Compound	Symmetry	System	experiment	Theory	Remark	Result
orthorhombic ZnMg₂STe₂	Imm2, #44	-	-	mBEEF	-	volume 28.3 Å³ per atom
tetragonal BiGa₂Sb	P4̄m2, #115	-	-	PET-OMAD-S (machine-learned potential)	-	transverse speed of sound in a polycrystal 1.800 km/s; elastic Debye temperature 192.3 K
VTaNb	I4mm	-	-	DFT (PBEsol)	-	elastic constant C13 153.4 GPa; elastic constant C33 279.2 GPa; elastic constant C44 31.14 GPa; Drude plasma energy (mean over directions) 7.162 eV; Drude plasma energy (in the basal plane) 7.584 eV; Drude plasma energy (along c) 6.234 eV
GaAlSb2	P21/m	-	-	DFT (PBEsol)	doubtful: the gap is so narrow that the bands may be crossed or inverted	theoretical band gap 0.06 eV
tetragonal V₂HfScP₂	I4mm, #107	-	-	hybrid DFT (HSE06)	-	elastic constant C33 350.1 GPa; elastic constant C44 112.2 GPa; Poisson's ratio (Hill average) 0.245; longitudinal speed of sound in a polycrystal 6.689 km/s; transverse speed of sound in a polycrystal 3.889 km/s; elastic Debye temperature 521.5 K
monoclinic ZrSe₂Br₂	C2/m, #12	-3.6% (001) biaxial strain	-	MACE-MPA-0+D3(BJ) (machine-learned potential)	doubtful: it relaxed to a cell whose proportions differ from the given one's by over 8%	lowest optical phonon at the zone centre (negative if imaginary) 61.27 cm⁻¹
monoclinic Zn₂MgC₃N₆	C2/m, #12	-	-	DFT (r2SCAN)	-	density 3.565 g/cm³; mean distance to the nearest neighbour 1.465 Å; lattice constant a 5.616 Å; lattice constant b 9.728 Å; lattice constant c 5.045 Å; β of the conventional cell 111.6 °
tetragonal CuSrF₄	I4/mcm, #140	-	-	r²SCAN+D3(BJ)	doubtful: it includes the strain energy of another functional's geometry	formation energy -3.07 eV per atom
orthorhombic LiO₂Cl	Cmcm, #63	under 2 GPa pressure	-	rev-vdW-DF2	doubtful: the differences between the cells may be largely numerical noise or rounding; without LO-TO splitting	highest zone-center phonon frequency 758 cm⁻¹
rhombohedral CoRu₄Mo	R3, #146	+0.8% (0001) biaxial strain	-	hybrid DFT (HSE06)	-	density of states within about 0.2 eV of the Fermi level 0.915 states/eV per atom; energy relative to the unstrained cell 2.984 meV/atom; mean in-plane stress, positive in tension 4.343 GPa
tetragonal InCu₂AgSe₄	I4̄2m, #121	-	-	PET-MAD-S 1.6 (machine-learned potential)	-	elastic constant C44 16.08 GPa; Poisson's ratio (Hill average) 0.413
tetragonal Cu₂Se (copper(I) selenide)	P4₃2₁2, #96	-	Cu2Se (α, Fm-3m): band gap 1.25 eV	vdW-DF3-opt1	-	theoretical smallest direct gap 0.648 eV